Simulation summary

BaMoBiO6 (P312) by PBEsol -> lowest ω_opt(Γ) (< 0 if imaginary) 45.15 cm-1
MgTiPtPd (F-43m) by SOGGA11 -> lowest ω_opt(Γ) (< 0 if imaginary) 72.56 cm-1
Pt₂Si₂SO₅ (Cm) by r2SCAN+rVV10 -> ρ 6.535 g cm⁻³, mean distance to the closest neighbouring atom 1.781 Å, a 11.95 Å, cell parameter along the b axis 3.076 Å, unit-cell edge length c 8.285 Å, lattice parameter β (conventional cell) 111.2 degrees
Fe7Ni (R-3m) by EAM (force field) -> second-order elastic constant C44 62.60 GPa, VRH Poisson's ratio 0.307, polycrystalline longitudinal sound velocity 5.734 km/s, aggregate shear-wave velocity VS 3.025 km/s, θD from the mean sound velocity 443.3 K
YInSe₃ (P3m1) by rev-vdW-DF2 -> heat of formation -1.23 eV/atom
TiMnTe4 (P-3m1), +0.75% shear strain between [11-20] and [0001] by rVV10 -> total magnetic moment per atom 0.46 μB per atom
Al2SnSe (I-42d), +3% biaxial strain in the (110) plane, other dimensions held by rVV10 -> calculated direct band gap 0.537 eV
W3TiN4 (Pm) by r2SCAN+SOC -> mean density of states in a window of roughly ±0.2 eV centred on EF 0.178 states/eV per atom